According to r²SCAN with semicore states, an In atom (bonded to 6 O at 2.07 to 2.27 Å) in amorphous In-Ga-Zn oxide (In:Ga:Zn = 2:3:1) (defect-free, quenched sample 3) (remark: such values missed their lab check, which had only other elements; a learned potential made the glass) has a quadrupole coupling C_Q of ¹¹⁵In of 75 MHz.
At the LAK on r²SCAN geometries level, an In atom (bonded to 5 O; 2.74 Å from the defect) at interstitial H (charge -1; as a hydroxyl; nearest metals In at 2.1 Å, In at 2.4 Å, In at 2.4 Å, In at 2.7 Å and In at 2.8 Å) in amorphous indium-gallium oxide (2:1 In:Ga) (remark: such values missed their lab check, which had only other elements; a learned potential made the glass; the structure isn't a minimum in HSE06; it may ionize in a larger cell; metals trap two of the electrons, and in HSE06 such forms are almost never as stable as charge +1) shows a quadrupole coupling C_Q of ¹¹⁵In of 92 MHz.
At the LAK on r²SCAN geometries level, an In atom (bonded to 5 O; 3.55 Å from the defect) at an O vacancy holding one H (charge -1; as H on metal; the missing O was bonded to 3 In; nearest metals In at 1.8 Å, In at 2.1 Å, In at 2.7 Å, In at 3.5 Å and In at 3.6 Å) in amorphous indium-zinc oxide (2:1 In:Zn) (remark: such values missed their lab check, which had only other elements; a learned potential made the glass; it may ionize in a larger cell; metals trap two of the electrons, and in HSE06 such forms are almost never as stable as charge +1) shows a quadrupole coupling C_Q of ¹¹⁵In of -161 MHz.
At the r2SCAN level, an In atom (bonded to 6 O; 3.95 Å from the defect) at interstitial H (charge -1; as H on metal; nearest metals Zn at 1.6 Å, Zn at 1.7 Å, Zn at 2.0 Å, Zn at 2.6 Å and Zn at 3.4 Å) in amorphous indium-zinc oxide (1:3 In:Zn) (remark: such values missed their lab check, which had only other elements; a learned potential made the glass; usually not the lowest form at this charge) shows a quadrupole coupling C_Q of ¹¹⁵In of -164 MHz and a field-gradient asymmetry η of 0.73.
At the HSE06 on r²SCAN geometries level, an In atom (bonded to 5 O; 3.36 Å from the defect) at an O vacancy holding two H (charge 0; as two H on metals; the missing O was bonded to 4 In; nearest metals In at 2.1 Å, In at 2.2 Å, In at 2.3 Å, In at 2.4 Å and Ga at 3.2 Å) in amorphous phase of In-Ga-Zn-O with 4:1:1 cation stoichiometry (remark: such values missed their lab check, which had only other elements; a learned potential made the glass) shows a quadrupole coupling C_Q of ¹¹⁵In of 303 MHz.
At the LAK on r²SCAN geometries level, an In atom (bonded to 5 O; 3.90 Å from the defect) at interstitial H (charge -1; as H on metal; nearest metals Zn at 1.6 Å, In at 1.9 Å, In at 3.0 Å, In at 3.4 Å and In at 3.5 Å) in amorphous phase of In-Ga-Zn-O with 3:1:1 cation stoichiometry (remark: such values missed their lab check, which had only other elements; a learned potential made the glass; usually not the lowest form at this charge) shows a quadrupole coupling C_Q of ¹¹⁵In of 194 MHz.
At the r2SCAN level, an In atom (bonded to 5 O; 3.01 Å from the defect) at interstitial H (charge +1; as a hydroxyl; nearest metals Zn at 2.5 Å, In at 2.6 Å, In at 2.6 Å, In at 3.0 Å and Zn at 3.2 Å) in amorphous indium-zinc oxide (5:1 In:Zn) (remark: such values missed their lab check, which had only other elements; a learned potential made the glass) shows a quadrupole coupling C_Q of ¹¹⁵In of -80 MHz and a field-gradient asymmetry η of 0.43.
According to r2SCAN, an In atom (bonded to 5 O; to 6 O without the defect; 3.43 Å from the defect) at an O vacancy with one H 3.2 Å away (charge -1; as H on metal; the missing O was bonded to 4 In; the metals nearest to the vacant site are In at 1.8 Å, In at 1.8 Å, In at 2.4 Å, In at 3.8 Å and In at 3.8 Å) in amorphous In-Ga oxide (In:Ga = 3:1) (remark: such values missed their lab check, which had only other elements; a learned potential made the glass; metals trap two of the electrons, and in HSE06 such forms are almost never as stable as charge +1) has a quadrupole coupling C_Q of ¹¹⁵In of 305 MHz and a field-gradient asymmetry η of 0.83.
At the LAK on r²SCAN geometries level, an In atom (bonded to 5 O at 2.03 to 2.31 Å) in amorphous indium-gallium oxide (1:2 In:Ga) (melt-quench model no. 8, without defects) (remark: such values missed their lab check, which had only other elements; a learned potential made the glass; the sign means little, as η is near 1) shows a quadrupole coupling C_Q of ¹¹⁵In of -184 MHz.
At the HSE06 on r²SCAN geometries level, an In atom (bonded to 5 O; 3.83 Å from the defect) at interstitial H (charge -1; as a hydroxyl; nearest metals Ga at 2.4 Å, Ga at 2.5 Å, In at 2.5 Å, Ga at 3.3 Å and Ga at 3.5 Å) in amorphous In-Ga-Zn oxide (In:Ga:Zn = 1:4:1) (remark: such values missed their lab check, which had only other elements; a learned potential made the glass; the structure isn't a minimum in HSE06; metals trap two of the electrons, and in HSE06 such forms are almost never as stable as charge +1; includes a lasting rearrangement of the glass) shows a quadrupole coupling C_Q of ¹¹⁵In of 186 MHz.
According to LAK on r²SCAN geometries, an In atom (bonded to 6 O; 3.90 Å from the defect) at interstitial H (charge +1; as a hydroxyl; nearest metals In at 2.4 Å, In at 2.7 Å, In at 2.8 Å, In at 2.9 Å and In at 3.7 Å) in glassy In2O3 (remark: such values missed their lab check, which had only other elements; a learned potential made the glass; the sign means little, as η is near 1) has a quadrupole coupling C_Q of ¹¹⁵In of -249 MHz.
According to r2SCAN, an In atom (bonded to 5 O; 2.72 Å from the defect) at an O vacancy holding two H (charge +2; as one H on metal and a hydroxyl; the missing O was bonded to 2 In and 1 Ga; nearest metals Ga at 1.8 Å, In at 2.0 Å, In at 2.3 Å, In at 3.2 Å and In at 3.5 Å) in amorphous phase of In-Ga-Zn-O with 10:1:1 cation stoichiometry (remark: such values missed their lab check, which had only other elements; a learned potential made the glass) has a quadrupole coupling C_Q of ¹¹⁵In of 234 MHz and a field-gradient asymmetry η of 0.83.